Simulation summary

1. Sr₂Pd₂Cd (Immm): r²SCAN width of the hyperbolic range of photon energy 0.00 eV, chroma C* 9, lightness L* 75, redness a* -6, yellowness b* 7, least plasma energy over polarisations 3.92 eV
2. LuNiSn₄ (Cmcm): r²SCAN width of the hyperbolic range of photon energy 0.00 eV, chroma C* 3, lightness L* 83, redness a* -1, yellowness b* 2, least plasma energy over polarisations 2.64 eV
3. CaPd₂Ge₂ (I4/mmm): r²SCAN width of the hyperbolic range of photon energy 0.00 eV, chroma C* 19, lightness L* 78, redness a* 1, yellowness b* 19, least plasma energy over polarisations 5.29 eV
4. LiSrBi₂Br (Pmmn): r2SCAN+rVV10 width of the hyperbolic range of photon energy 1.52 eV, chroma C* 11, lightness L* 84, redness a* 0.00, yellowness b* 11, least plasma energy over polarisations 0.40 eV
5. Ca₃GaN (Pm-3m): r²SCAN width of the hyperbolic range of photon energy 0.00 eV, chroma C* 14, lightness L* 55, redness a* -1, yellowness b* 14, least plasma energy over polarisations 3.65 eV
6. CaAu₅ (F-43m): r²SCAN width of the hyperbolic range of photon energy 0.00 eV, chroma C* 6, lightness L* 79, redness a* 5, yellowness b* -1, least plasma energy over polarisations 4.53 eV
7. Nb3B5 (P-62m): r²SCAN width of the hyperbolic range of photon energy 0.00 eV, chroma C* 2, lightness L* 77, redness a* 2, yellowness b* 0.00, least plasma energy over polarisations 3.13 eV
8. Mg5Ga3 (P63/mcm): r²SCAN width of the hyperbolic range of photon energy 0.00 eV, chroma C* 1, lightness L* 91, redness a* -1, yellowness b* 0.00, least plasma energy over polarisations 5.11 eV
9. MgTe₃ (Im-3m): r²SCAN width of the hyperbolic range of photon energy 0.00 eV, chroma C* 40, lightness L* 93, redness a* -4, yellowness b* 40, least plasma energy over polarisations 8.06 eV
10. PdTl₂ (I4/mcm): r²SCAN width of the hyperbolic range of photon energy 0.00 eV, chroma C* 8, lightness L* 86, redness a* 2, yellowness b* 8, least plasma energy over polarisations 4.34 eV
11. Y₂Cu₂In (P4/mbm): r²SCAN width of the hyperbolic range of photon energy 0.00 eV, chroma C* 6, lightness L* 73, redness a* 6, yellowness b* 0.00, least plasma energy over polarisations 3.30 eV
12. Mg2Pd9Pb (I4mm): r²SCAN width of the hyperbolic range of photon energy 0.00 eV, chroma C* 3, lightness L* 82, redness a* 2, yellowness b* 3, least plasma energy over polarisations 3.06 eV
13. CaMgPb₂ (P4/mmm): r²SCAN width of the hyperbolic range of photon energy 0.00 eV, chroma C* 9, lightness L* 86, redness a* 4, yellowness b* 9, least plasma energy over polarisations 6.29 eV
14. CuZnAl (P-3m1): r²SCAN width of the hyperbolic range of photon energy 0.00 eV, chroma C* 0.00, lightness L* 92, redness a* 0.00, yellowness b* 0.00, least plasma energy over polarisations 6.83 eV
15. Sr₂Mg₂Hg (Immm): r²SCAN width of the hyperbolic range of photon energy 0.00 eV, chroma C* 6, lightness L* 83, redness a* 6, yellowness b* -1, least plasma energy over polarisations 3.12 eV
16. Pd₂TlIn (Fm-3m): r²SCAN width of the hyperbolic range of photon energy 0.00 eV, chroma C* 3, lightness L* 79, redness a* 2, yellowness b* 2, least plasma energy over polarisations 6.94 eV
17. Ca₂MgCd₂ (I4/mmm): r²SCAN width of the hyperbolic range of photon energy 0.00 eV, chroma C* 1, lightness L* 87, redness a* 1, yellowness b* 1, least plasma energy over polarisations 4.66 eV
18. CdPdIr2O6 (Cmmm): r²SCAN width of the hyperbolic range of photon energy 0.10 eV, chroma C* 6, lightness L* 59, redness a* -3, yellowness b* -5, least plasma energy over polarisations 0.79 eV
19. BaTaTe₃ (P6₃/mmc): r2SCAN+rVV10 width of the hyperbolic range of photon energy 0.00 eV, chroma C* 15, lightness L* 64, redness a* -2, yellowness b* 14, least plasma energy over polarisations 1.88 eV
20. AgO (C2/m): r²SCAN width of the hyperbolic range of photon energy 0.43 eV, chroma C* 6, lightness L* 69, redness a* 6, yellowness b* -3, share of sunlight that a flat surface absorbs 55 %
21. K₂MoAs₂ (R-3): r²SCAN width of the hyperbolic range of photon energy 0.00 eV, chroma C* 13, lightness L* 63, redness a* -1, yellowness b* -13, least plasma energy over polarisations 0.89 eV
22. Mg₆Hg₅ (Ibam): r²SCAN width of the hyperbolic range of photon energy 0.00 eV, chroma C* 1, lightness L* 93, redness a* -1, yellowness b* 0.00, least plasma energy over polarisations 5.24 eV
23. LuBr (R-3m): r2SCAN+rVV10 width of the hyperbolic range of photon energy 0.10 eV, chroma C* 6, lightness L* 60, redness a* -4, yellowness b* -5, least plasma energy over polarisations 0.79 eV
24. SrCuSi (P2₁3): r²SCAN width of the hyperbolic range of photon energy 0.00 eV, chroma C* 10, lightness L* 76, redness a* -10, yellowness b* 3, least plasma energy over polarisations 1.55 eV
25. Mg₂Hg₂Al (I4mm): r²SCAN width of the hyperbolic range of photon energy 0.00 eV, chroma C* 2, lightness L* 93, redness a* -2, yellowness b* -1, least plasma energy over polarisations 7.57 eV
26. LiMgGa (P-62m): r²SCAN width of the hyperbolic range of photon energy 0.17 eV, chroma C* 6, lightness L* 85, redness a* -5, yellowness b* -4, least plasma energy over polarisations 4.34 eV
27. InBi (P4/nmm): r2SCAN+rVV10 width of the hyperbolic range of photon energy 0.00 eV, chroma C* 10, lightness L* 88, redness a* -1, yellowness b* 10, least plasma energy over polarisations 2.92 eV
28. NbW₂MoS₈ (Pmm2): r²SCAN width of the hyperbolic range of photon energy 0.19 eV, chroma C* 7, lightness L* 66, redness a* 1, yellowness b* -7, least plasma energy over polarisations 0.96 eV
29. CoSbTe (Pmn2₁): r²SCAN width of the hyperbolic range of photon energy 0.07 eV, chroma C* 1, lightness L* 77, redness a* 0.00, yellowness b* -1, least plasma energy over polarisations 1.44 eV
30. Mo₅N₆ (P6₃/mcm): r²SCAN width of the hyperbolic range of photon energy 0.00 eV, chroma C* 3, lightness L* 74, redness a* 3, yellowness b* 0.00, share of sunlight that a flat surface absorbs 52 %
31. ZnAl₂Te (P4/mmm): r2SCAN+rVV10 width of the hyperbolic range of photon energy 0.00 eV, chroma C* 10, lightness L* 88, redness a* 2, yellowness b* 10, least plasma energy over polarisations 7.23 eV
32. PtSbS (Pmn2₁): r²SCAN width of the hyperbolic range of photon energy 0.00 eV, chroma C* 6, lightness L* 68, redness a* -2, yellowness b* -6, least plasma energy over polarisations 3.52 eV